DFT results

We ran PBEsol on ordered CdGeAs$_{0.5}$P$_{1.5}$ (space group C2, #5) and found that its conduction-band effective mass is 0.05 m0.
We ran r2SCAN on CsRbZnS (space group F-43m) and found that its conduction-band effective mass is 0.38 m0.
We ran vdW-DF3-opt1 on Rb$_{2}$ScGaBr$_{6}$ (space group R-3, #148) (remark: doubtful) and found that its conduction-band effective mass is 0.98 m0.
We ran LDA on LiNbOsSn (space group F-43m, #216) (remark: doubtful: the gap is so narrow that the bands may be inverted) and found that its conduction-band effective mass is 0.35 m0.
We ran PBEsol on Cs$_{2}$TeI$_{3}$Cl$_{3}$ (space group Fmm2, #42) and found that its conduction-band effective mass is 0.40 m0.
When LiIn2AlCl6 (space group Fm-3m, cubic) is calculated with LDA, the conduction-band effective mass is 0.34 m0.
When ordered Ga$_{0.25}$Al$_{0.75}$P$_{0.75}$Sb$_{0.25}$ (space group Amm2, #38) is calculated with r2SCAN, the conduction-band effective mass is 0.31 m0.
When Cu2BrI (space group P42cm) is calculated with HSE06+D3(BJ) (remark: doubtful), the conduction-band effective mass is 0.49 m0.
We ran r2SCAN+D4 on Rb$_{2}$AsCl$_{5}$ (space group I4mm, #107) (remark: doubtful) and found that its conduction-band effective mass is 0.83 m0.
When Ca2Na2SeTeF2 (space group P4mm) is calculated with HSE06, the conduction-band effective mass is 0.31 m0.
When HfTi3Si2C6 (space group P3m1) is calculated with LDA (remark: doubtful), the conduction-band effective mass is 0.66 m0.
We ran WC on SrSF (space group C2/m) and found that its conduction-band effective mass is 0.82 m0.
When aluminum orthoarsenate (space group F-43m, #216) is calculated with PBEsol, the conduction-band effective mass is 0.51 m0.
We ran PBEsol on ordered Cd$_{0.75}$Hg$_{0.25}$S$_{0.5}$Se$_{0.5}$ (space group Pmm2, #25) (remark: doubtful: the gap is so narrow that the bands may be inverted) and found that its conduction-band effective mass is 0.04 m0.
When CdPbSeTe (space group P3m1, #156) is calculated with PBEsol, the conduction-band effective mass is 0.23 m0.
When Ca$_{3}$SeC$_{3}$ (space group P-6m2, #187) is calculated with rev-vdW-DF2, the conduction-band effective mass is 1.21 m0.
We ran PBEsol on ordered Ga$_{0.5}$Al$_{0.5}$As$_{0.75}$Sb$_{0.25}$ (space group Cmm2, #35) and found that its conduction-band effective mass is 0.06 m0.
When AcHgO6I (space group P312) is calculated with PBEsol, the conduction-band effective mass is 0.43 m0.
We ran LDA on ordered CdGeP$_{1.5}$Sb$_{0.5}$ (space group C2, #5) and found that its conduction-band effective mass is 0.05 m0.
We ran rVV10 on Pt2GeO6 (space group C2/m) and found that its conduction-band effective mass is 0.88 m0.
We ran r2SCAN on Sr4SiGeO8 (space group F222) and found that its conduction-band effective mass is 0.42 m0.
We ran r2SCAN on ordered Mg$_{0.8}$Zn$_{0.2}$O (space group Immm, #71) and found that its conduction-band effective mass is 0.36 m0.
When AgGa2PSe2 (space group I-4m2) is calculated with PBEsol (remark: doubtful: the gap is so narrow that the bands may be inverted), the conduction-band effective mass is 0.04 m0.
When NaAlAsH (space group P6$_{3}$mc, #186) is calculated with MN15-L, the conduction-band effective mass is 0.40 m0.